In3CuSb2Se2 in P-4m2
functional: PET-OMAD-S (machine-learned potential)
incompressibility: 49 GPa

Rh6W7 in R-3m
functional: SevenNet-0 (machine-learned potential)
incompressibility: 351 GPa

LiSb3O4Br2 in Amm2
functional: HSE06
incompressibility: 46 GPa

NbIrSi in Pnma
functional: MACE-MPA-0 (machine-learned potential)
incompressibility: 253 GPa

ScBi2Se4 in R-3m
functional: GFN1-xTB (tight binding)
remark: doubtful: it relaxed to a cell whose proportions differ from the given one's by over 8%
incompressibility: 41 GPa

Li3AcAs2 in P-3m1
functional: PBEsol
incompressibility: 51 GPa

U2N2Te in P-3m1
functional: MACE-MPA-0 (machine-learned potential)
incompressibility: 116 GPa

Cd3Au4Hf2 in P-3m1
functional: PET-MAD-S 1.6 (machine-learned potential)
incompressibility: 110 GPa

ordered Mg0.25Zn0.75Te0.25Se0.75 in Cm
functional: PET-OMAD-S (machine-learned potential)
incompressibility: 53 GPa

NiRh4Si2 in R-3m
functional: PBEsol
incompressibility: 240 GPa

Cd2Gd in Fd-3m
functional: SevenNet-0 (machine-learned potential)
incompressibility: 44 GPa

PtTeSe4 in C2/m
functional: rVV10
incompressibility: 37 GPa

AlZn7Ba2 in P-4m2
functional: SevenNet-0 (machine-learned potential)
incompressibility: 36 GPa

Fe2PdB in Cmcm
functional: PET-OMat-S (machine-learned potential)
incompressibility: 180 GPa

CuAg7 in P4/mmm
functional: GFN1-xTB (tight binding)
incompressibility: 110 GPa

In3TiC3 in P63/mmc
functional: PBEsol
incompressibility: 109 GPa

Bi2Ti2MgHf in I4mm
functional: SevenNet-0 (machine-learned potential)
incompressibility: 63 GPa

FeCoNi6 in P4/mmm
functional: PBEsol
incompressibility: 227 GPa

TiInF6 in R-3
functional: PBEsol
incompressibility: 20 GPa

ordered Zn0.5Hg0.5Se in P-4m2
functional: PET-OMat-S (machine-learned potential)
incompressibility: 48 GPa

ordered AlP0.4As0.2Sb0.4 in P1
functional: PET-OMAD-S (machine-learned potential)
incompressibility: 65 GPa

Sr2Cu2Cr2TeS5 in Pm, on the lattice of Ba2Cu2Cr2TeS5
functional: PBEsol
incompressibility: 46 GPa

TlGdSe2 in R-3m
functional: r2SCAN
incompressibility: 42 GPa

Au2VNb3 in P-1
functional: PET-OMAD-S (machine-learned potential)
incompressibility: 175 GPa